Calculated properties

Formula	Space group	Case	Method	Relative change in the (0001) interplanar spacing [%]
Mo₄SSe₇	P3m1, No. 156	-1.5% (0001) biaxial strain	PBE+D3(BJ)	0.623
Cd₂SeTe	P3m1, No. 156	-1.5% (0001) biaxial strain	PBE	1.178
TcN	P6₃/mmc, No. 194	-1.2% (0001) biaxial strain	PBE	1.284
Ba₃FeN₃	P6₃/m, No. 176	-1.5% (0001) biaxial strain	PBEsol	1.032
YBiIn2O6	P-3m1	+3% biaxial strain in the (0001) plane	PBEsol	-3.583
Ga₃ScAl₂N₆	P31m, No. 157	+0.5% (0001) biaxial strain	PBEsol	-0.374
Li2SbOF5	P31	+0.8% biaxial strain in the (0001) plane	PBE	-0.287
CdAs₂O₆	P-31m, No. 162	-0.75% (0001) biaxial strain	PBEsol	0.694
LiBiTi₂O₆	R3, No. 146	-2% (0001) biaxial strain	r2SCAN	1.113
wurtzite BeTe	-	-3.6% (0001) biaxial strain	PBE	1.201
In₄PAsSb₂	R3m, No. 160	+1% (0001) biaxial strain	PBEsol	-0.610
GaBP₂	P3m1, No. 156	-1% (0001) biaxial strain	PBEsol	0.270
SrPbF4	R-3m	-2% biaxial strain in the (0001) plane	PBE	2.119
Ga5As3Sb2	R3m	-1% biaxial strain in the (0001) plane	PBE	0.452
TiMoTe4	P-6m2	-1.5% biaxial strain in the (0001) plane	rev-vdW-DF2	1.492
TiCrC2	R-3m	+1.5% biaxial strain in the (0001) plane	PBEsol	-0.934
Hf2Zr2NbN5	R3m	-4.5% biaxial strain in the (0001) plane	PBE	4.346
NbW₃S₈	P-6m2, No. 187	-2.4% (0001) biaxial strain	PBE+D3(BJ)	0.712
BaSnF6	R-3	+0.75% biaxial strain in the (0001) plane	r2SCAN	-0.200
YAlN2	P3m1	-1.6% biaxial strain in the (0001) plane	PBEsol	1.774
VMoN₂	P-3m1, No. 164	+1.2% (0001) biaxial strain	PBEsol	-0.552
Hf₂Zr₂S₃Se₅	P3m1, No. 156	+1% (0001) biaxial strain	PBE+D3(BJ)	-0.417
MnTi₂SnO₆	R3, No. 146	+0.5% (0001) biaxial strain	PBEsol	-0.593
h-BN	P6₃/mmc, No. 194	-2.4% (0001) biaxial strain	rev-vdW-DF2	-0.439
SnGeSe₄	P-3m1, No. 164	+1% (0001) biaxial strain	r2SCAN+D3(BJ)	-0.872
WMo₂ReS₈	P3m1, No. 156	+1% (0001) biaxial strain	PBE+D3(BJ)	-0.437
ScIn₂GaO₆	R3, No. 146	-1.2% (0001) biaxial strain	PBE	1.103
In₆GaAlN₈	P3m1, No. 156	-1.5% (0001) biaxial strain	LDA	1.060
WCrS2Se2	P3m1	-2% biaxial strain in the (0001) plane	PBE+D3(BJ)	0.772
Ga₅Al₅C₆As₂	P3m1, No. 156	+1% (0001) biaxial strain	PBEsol	-0.439
Ga₃N₂P	P3m1, No. 156	+1.2% (0001) biaxial strain	r2SCAN	-0.528
NiAl₇	P-6m2, No. 187	+0.75% (0001) biaxial strain	PBEsol	-0.335